{"formula": "Ir(111) with a quarter monolayer of O adsorbed at fcc hollows in a (2×2) pattern", "case": "C atom (bonded to 3 H and Si; C-Si 1.86 Å; one of 5 alike) of intact adsorbed SiMe3(NHSiMe3), areal coverage of 0.98 per square nanometer", "xc": "PBEsol ΔSCF on r²SCAN+rVV10 geometries", "remark": "its lab check passed, but had no case like this", "C 1s XPS peak position on a Fermi-referenced binding-energy scale calibrated with one measured line [eV]": 283.52}
{"formula": "InGaZnO4 (amorphous)", "case": "In atom (neighbours O at 2.09, 2.10, 2.14 and 2.45 Å; H at 1.79 Å; nearest metal Ga at 3.14 Å; 1.79 Å from the defect) at interstitial H (charge -1; as H on metal; nearest metals In at 1.8 Å, Zn at 2.0 Å, Ga at 2.9 Å, Ga at 3.0 Å and Ga at 3.2 Å)", "xc": "HSE06 on r²SCAN geometries", "remark": "such values missed their lab check, which had only other elements; a learned potential made the glass; usually not the lowest form at this charge; includes a lasting rearrangement of the glass", "¹¹⁵In nuclear quadrupole coupling constant (C_Q) [MHz]": -299, "EFG tensor asymmetry": 0.47}
{"formula": "α-quartz SiO2", "sg": "P3221", "case": "interstitial F next to interstitial H, net spin 1 μB at charge +1 and 0 μB at charge 0, in a metastable form at charge +1", "xc": "HSE06", "remark": "one charge would lose its carrier to a band; such energies were too low in their lab check", "classical (Franck-Condon) emission energy for radiative electron capture at charge +1 [eV]": 6.68, "vertical absorption energy for exciting a valence band electron to the defect at charge +1 [eV]": 1.14}
{"formula": "ligand exchange reaction [Al(H2O)6]³⁺ + H2NSO3⁻ → [Al(H2NSO3)(H2O)5]²⁺ + H2O in water", "case": "ligand, in any protonation state: sulfamate", "xc": "LC-ωPBE-D3(BJ)/SMD//B3LYP-D4 with no outer waters", "remark": "the same calculation in ωB97M-V/SMD missed its lab check; the method's mean absolute error on like measurements is 8.8 log units", "log10 of the complex formation constant at 25 °C": 4.3}